Within r2SCAN, CsHg₂TlTe₃Se [P1] is found to have an average bond length from Se to its 2 closest atoms of 2.598 Å.